DFT-r2SCAN predicts that cubic LiPtAl₂ [Fm3̄m] has a Pt d DOS at E_F of 0.127 per eV per Pt atom.